First-principles data

Task: estimate the HSE06@PBE result for ClIK2O6 (Pm).
Answer: calculated band gap 5.0 eV

Q: What does GAM give for Br6MnTl2 (Fm-3m)?
A: The calculated band gap is 0.0 eV.

Q: What does r2SCAN give for a (110) slab of Al5PdRh4 (P4/mmm) (4.2 Å thin film)?
A: The calculated band gap is 0.0 eV.

Task: estimate the HSE06 result for the (11-20) surface of KTlAu2Te2 (P-3m1) (4.7 Å film).
Answer: calculated band gap 1.0 eV